Calculated properties

Within HISS, VGd2AsO8 [Pmma] (2/2 superlattice) is found to have a calculated Eg of 5.68 eV.

Within GGA-PBEsol, TiTa [Pmmm] (1/1 superlattice) is found to have a near-Fermi-level density of states (DOS, window half-width ≈ 0.4 eV) of 1.266 states/eV per atom.

Al2AuAg [P-1] (2/2 superlattice) was studied in HSE, where its V/N equals 17.0 Å^3/atom.

Within GGA-PBEsol, Ni2BC [Amm2] (1/1 superlattice) is found to have a ΔHf of 0.12 eV per atom.

Experimentally, GeS2 (phase not stated) has a formation enthalpy of -125.4 kJ/mol (298 K). Within LDA, GeS2 [P42/nmc] is found to have a ΔHf of -0.39 eV per atom.

Within r²SCAN, ordered Ba0.5Sr0.5O4 [P2/m] (1/1 superlattice) is found to have a near-Fermi-level density of states (DOS, window half-width ≈ 0.4 eV) of 1.120 states/eV per atom.

Within r²SCAN, InYO3 [P63/mmc] is found to have an a-axis length of 3.642 Å, a c of 12.35 Å, a density of 5.893 g cm⁻³, an average distance from each atom to its closest neighbor of 2.150 Å and an average distance d_avg from Y to the 6 nearest atoms of 2.317 Å.

Within GGA-PBEsol, YScTi4Co2 [Pm] (1 + 1 superlattice) is found to have a near-Fermi-level density of states (DOS, window half-width ≈ 0.4 eV) of 1.248 states/eV per atom.

Within GGA-PBEsol, MoNbC2 [P63/mmc] is found to have a V/N of 10.8 Å^3/atom.

ordered Mg0.5Cd0.5At2 [P2221] (2/2 superlattice) was studied in HSE, where its average distance d_avg from Cd to the 4 nearest atoms equals 2.905 Å.

SiGeSe2S2 [P21] (2/2 superlattice) was studied in vdW-DF-C09 (remark: doubtful: it includes the strain energy of another functional's geometry), where its ΔHf equals -0.46 eV per atom.

Within LDA, ordered PdAl0.5Ga0.5 [P4/mmm] (1/1 superlattice) is found to have a near-Fermi-level density of states (DOS, window half-width ≈ 0.4 eV) of 0.356 states/eV per atom, a G_Hill of 40.28 GPa, an E_Hill of 112.3 GPa, a Poisson's ratio (Voigt–Reuss–Hill average) of 0.395, a vL (polycrystal) of 5.000 km s⁻¹ and a transverse wave speed cT in a polycrystalline solid of 2.086 km s⁻¹.

Within LDA, ZnCdSb2P2 [Pm] (1 + 1 superlattice) is found to have a ΔHf of 0.22 eV per atom.

SnZrS2Se2 [Cc] was studied in GGA-PBEsol, where its a-axis length equals 10.40 Å, its unit-cell edge length b equals 10.83 Å, its c equals 7.339 Å, its density equals 4.894 g cm⁻³, its average distance from each atom to its closest neighbor equals 2.565 Å and its conventional unit cell angle β equals 134.8 degrees.

Within PET-MAD-S 1.6 (machine-learned potential), Rb2Pb2AsBi [P3m1] is found to have a ΔHf of -0.42 eV per atom.

Within LAK, Pd2IrFeLa2Sb4 [P4mm] (1/1 superlattice) (remark: doubtful: it includes the strain energy of another functional's geometry) is found to have a ΔHf of -0.63 eV per atom.